Calculated properties

The (001) surface of TiTaN [P4/nmm] was studied in r2SCAN (remark: on (001), next to Ti), where its dissociative adsorption barrier of gas-phase CO2 (r2SCAN) equals 0.176 eV, its r2SCAN activation energy for dissociation of adsorbed CO2 equals 0.63 eV, its CO2 dissociation TS energy (r2SCAN) equals 0.18 eV and its r2SCAN dissociative adsorption energy of CO2 (adjacent fragments) equals -0.37 eV.
Within r2SCAN, a (114) slab of CuGa3As2Te2 [P-4m2] (remark: on (114), C next to Ga, O to As) is found to have a dissociative adsorption barrier of gas-phase CO2 (r2SCAN) of 2.238 eV.
Within r2SCAN, a (10-14) slab of BaInSn [P6_3/mmc] (remark: on (10−14), with the saddle 0.05 eV below the gas) is found to have a dissociative adsorption barrier of gas-phase CO2 (r2SCAN) of 0.00 eV.
Within r2SCAN, a (010) slab of Pr2Sn3Bi [Cmmm] (remark: on the second side of (010), with the saddle 0.11 eV below the gas) is found to have a dissociative adsorption barrier of gas-phase CO2 (r2SCAN) of 0.00 eV.
A (112) slab of LaCu2Sn2 [P4/nmm] was studied in r2SCAN (remark: on (112), with the saddle 0.18 eV below the gas), where its dissociative adsorption barrier of gas-phase CO2 (r2SCAN) equals 0.00 eV.
Within r2SCAN, a (10-10) slab of C36 MgNi2 (remark: on (10−10)) is found to have a dissociative adsorption barrier of gas-phase CO2 (r2SCAN) of 0.00 eV.